| Compound | System | Theory | Remark | Change in adsorption energy relative to the clean surface (positive = weaker binding) [eV] |
|---|---|---|---|---|
| adsorbed NH₂ on Ru(0001) (cyclopentadienyl precoverage 1.9 nm⁻²) | 1.59 nm² cell | rev-vdW-DF2 | this method missed its lab check on clean surfaces; the clean surface's cell may differ in width | 0.12 |
| MoF5 adsorbed on Mo(110) precovered with 23.2 B per nm² | 1.12 nm² cell | rev-vdW-DF2 | this method missed its lab check on clean surfaces; a ligand has nearly left the adsorbed molecule; an adsorbed state may be short-lived; it may split as it lands | 1.82 |
| atomic hydrogen bound to Rh(211) in the presence of 2.2 preadsorbed Cp ligands per nm² | 1.78 nm² cell | RPBE//rev-vdW-DF2 | the same calculation in rev-vdW-DF2 missed its lab check on clean surfaces; the clean surface's cell may differ in width | 0.12 |
| Ni(CO)₄ adsorbed on the mixed aluminum/nickel-terminated (110) face of NiAl already covered with 3.2 CH₃ species per square nanometer | 0.94 nm² cell | r2SCAN+rVV10//rev-vdW-DF2 | the same calculation in rev-vdW-DF2 missed its lab check on clean surfaces; it may split as it lands; it binds differently on the clean surface | -1.49 |
| Ir(EtCp)(chd) adsorbed on Ir(111) precovered with 5.6 NH per nm² | 1.61 nm² cell, chd: 1,3-cyclohexadiene | r2SCAN+rVV10//rev-vdW-DF2 | the same calculation in rev-vdW-DF2 missed its lab check on clean surfaces; the layer has a lower arrangement that the search missed; the search may have missed a lower arrangement of the layer; it binds differently on the clean surface | 0.42 |
| SiH3N(CH3)2 adsorbed on Co/Si-terminated CoSi(100) precovered with 1.3 iPr-amd per nm² | 1.56 nm² cell, iPr-amd: N,N'-diisopropylacetamidinate | RPBE//rev-vdW-DF2 | the same calculation in rev-vdW-DF2 missed its lab check on clean surfaces; it may split as it lands; an adsorbed state may be short-lived; the clean surface's cell may differ in width | 1.48 |
| Al(CH3)3 adsorbed on Al-terminated θ-CuAl2(001) precovered with 2.2 acac per nm² | 1.83 nm² cell, acac: acetylacetonate | r2SCAN+rVV10//rev-vdW-DF2 | the same calculation in rev-vdW-DF2 missed its lab check on clean surfaces; the layer has a lower arrangement that the search missed; the clean surface's cell may differ in width; it binds differently on the clean surface | 0.64 |